First-principles data

| crystal | system | functional | remark | quadrupole coupling C_Q of ¹⁷O [MHz] |
|---|---|---|---|---|
| amorphous In-Ga-Zn oxide (In:Ga:Zn = 2:1:2) | O atom (bonded to 3 In and 1 Zn; 3.08 Å from the defect) at an O vacancy (charge +2; the missing O was bonded to 2 In and 1 Zn; nearest metals In at 2.3 Å, In at 2.4 Å, Zn at 2.8 Å, In at 2.8 Å and In at 3.1 Å) | LAK on r2SCAN geometries | such values missed their lab check; a learned potential made the glass; the sign means little, as η is near 1 | -1.88 |